V_N^0 (next to 3 Al and 1 Sc) in AlScN2 (R3m, No. 160) (32-atom cell) was studied in PBEsol (remark: doubtful), where its net magnetic moment of the simulation cell (spin only) equals 0.122 μ_B and its largest local magnetic moment (spin contribution) equals 0.012 μ_B. V2Mg2SrO8 (R3m, No. 160) was studied in PBEsol, where its highest Γ-point phonon frequency of the simulation cell equals 1079 cm⁻¹. CsRbGeCl3Br (Amm2) was studied in r²SCAN, where its atomic volume equals 34.1 A^3/atom. the ZnNi2Co(100) surface (I4/mmm, No. 139) (5.3 Å film) was studied in SOGGA, where its total magnetic moment per atom equals 0.66 μ_B/atom. Within SevenNet-0 (machine-learned potential), V_Se^0 (site 3 of 4) in Mo3TiSe8 (Pmm2, No. 25) (48-atom cell, from the pure elements) (remark: doubtful: it includes the strain energy of another functional's geometry) is found to have a formation energy E_f of 2.33 eV. Ti_Hf in Al2Pt4HfSc (P-6m2, No. 187) (1 in 4) was studied in SOGGA, where its near-Fermi-level density of states (DOS, window half-width ≈ 0.4 eV) equals 0.502 states/eV per atom. the AlWN2(11-20) surface (P3m1, No. 156) (6.0 Å film) was studied in HSE06, where its conduction band minimum below the vacuum level equals 3.57 eV. Within LDA, Nb3TiSi2 (Fmm2, No. 42) is found to have a near-Fermi-level density of states (DOS, window half-width ≈ 0.4 eV) of 0.711 states/eV per atom. V_Pt^0 in Ga4Pt2RhBa (R-3m, No. 166) (32-atom cell) was studied in r²SCAN, where its mean outward NN displacement Δr around the defect equals -0.038 Å and its largest host-atom relaxation distance equals 0.135 Å. the SnTiZr(001) surface (I4/mmm, No. 139) (7.8 Å film) was studied in HSE06, where its near-Fermi-level density of states (DOS, window half-width ≈ 0.2 eV) equals 0.368 states/eV per atom, its spin polarization around the Fermi energy equals 17.64 % and its largest local magnetic moment (spin contribution) equals 1.197 μ_B. Within BLYP, the AlAg2La8(110) surface (C2/m, No. 12) (9.8 Å film) (remark: doubtful: it includes the strain energy of another functional's geometry) is found to have a surface energy γ of 0.75 J m-2. Within r²SCAN, the Fe2VNb(110) surface (P4/mmm, No. 123) (3.9 Å film) (remark: doubtful) is found to have a total magnetic moment per atom of 0.36 μ_B/atom. Within HSE06, the RhMg2(10-10) surface (P-62m, No. 189) (12.9 Å film) is found to have a calculated E_gap of 0.00 eV. B_i^0 in Y6C3Se2 (C2/m, No. 12) (33-atom cell) was studied in HSE06, where its near-Fermi-level density of states (DOS, window half-width ≈ 0.4 eV) equals 0.319 states/eV per atom. Within PBEsol+SOC, the gamma′-AlNi3(311) surface (Pm-3m, No. 221) (4.2 Å film) is found to have a surface energy γ of 2.64 J m-2. Within LDA, Pb_Cu in wurtzite-stannite ZnCu2GeS4 (1 in 8) (remark: doubtful: it includes the strain energy of another functional's geometry) is found to have a ΔE_sub of 2.21 eV. Within r2SCAN+rVV10, InSiTe3 (P-31m) is found to have a lattice parameter a of 7.086 Å and a unit-cell edge length c of 7.219 Å. Ni substituting for Nb in Nb2O5 (P-1) (1 in 8) was studied in SOGGA (remark: doubtful: it includes the strain energy of another functional's geometry), where its ΔE_sub equals 10.16 eV. Within PBEsol, the AgCoZr4(110) surface (P4/mmm, No. 123) (6.8 Å film) is found to have a total magnetic moment per atom of 0.08 μ_B/atom. Within r²SCAN, the AlGa2Sb3(100) surface (Cmc2_1, No. 36) (13.0 Å film) is found to have an E_vac − E_VBM of 4.94 eV. Zr2TiPd4Sb4 (I-42m) was studied in LDA (remark: doubtful: it includes the strain energy of another functional's geometry), where its formation energy from the elements equals -0.67 eV/atom. TaW3S7Te (P3m1) was studied in r²SCAN, where its near-Fermi-level density of states (DOS, window half-width ≈ 0.4 eV) equals 0.204 states/eV per atom. A thin (110)-oriented layer of AgW6 (about 8 Å thick ({521} on the underlying cubic axes)) was studied in PBEsol, where its lattice parameter a equals 5.223 Å, its b equals 5.270 Å, its ⟨dNN⟩ equals 2.548 Å and its thickness between the outermost atoms equals 7.053 Å. Within rVV10, a nanosheet of TiHf2Se6 (P-31m, No. 162) (4 layers) (remark: doubtful: the gap is so narrow that the bands may be crossed or inverted) is found to have a calculated minimum vertical band gap of 0.560 eV.